CdNa₂STe (space group #8)
functional: DD-PBE0
calculated bandgap energy: 2.46 eV

AlZrSr₂O₆ (space group #225), on the lattice of Sr2TiAlO6
functional: DFT (PBEsol)
calculated bandgap energy: 0.00 eV

PtHf₂Se₃STe₂ (space group #8), +2% biaxial strain in the (001) plane
functional: M05
calculated bandgap energy: 1.60 eV

Cu₅Ag₃ (space group #65)
functional: HSE06 hybrid DFT
calculated bandgap energy: 0.00 eV

anti-CdI2-type Ti2O (space group P-3m1)
functional: WC
calculated bandgap energy: 0.00 eV

AlNi₆Zr (space group #123)
functional: HSE06 hybrid DFT
calculated bandgap energy: 0.00 eV

monoclinic Y₂O₃ (space group #12), +2.25% uniaxial strain along [100], other dimensions held
functional: DFT (PBEsol)
calculated bandgap energy: 3.97 eV
measured: unstrained Y2O3 (cubic, Ia-3): band gap = 5.6 eV

ordered Mg₀.₅Zn₀.₅S (space group #156), +3% uniaxial strain along [1-100]
functional: r2SCAN meta-GGA
calculated bandgap energy: 2.89 eV

AlLa₂Si₂ (space group #71), on the lattice of Y2AlSi2
functional: AM05
calculated bandgap energy: 0.00 eV

Sb₃GaP₄ (space group #6)
functional: DFT (PBEsol)
calculated bandgap energy: 0.00 eV

In₄NP₃ (space group #160), +1% biaxial strain in the (0001) plane
functional: HSEsol
calculated bandgap energy: 0.00 eV

NbKCl₆ (space group #148), at 8 GPa
functional: GAM
calculated bandgap energy: 2.03 eV

Ba4Pt (space group P2/m)
functional: rev-vdW-DF2
calculated bandgap energy: 0.00 eV

ordered Rb₀.₅Li₀.₅I (space group #63)
functional: DD-r²SCANH
calculated bandgap energy: 6.34 eV

ordered Ga₀.₇₅Al₀.₂₅N (space group #121), +2.4% biaxial strain in the (001) plane, other dimensions held
functional: DFT (PBEsol)
calculated bandgap energy: 1.94 eV
measured: Ga0.75Al0.25N (alloy, amorphous): optical gap = 4.1 eV (film, from transmission cutoff near 300 nm, UV-visible transmission)

ordered Mg₀.₇₅Zn₀.₂₅O (space group #65), +2% biaxial strain in the (001) plane, other dimensions held
functional: B3LYP
calculated bandgap energy: 5.35 eV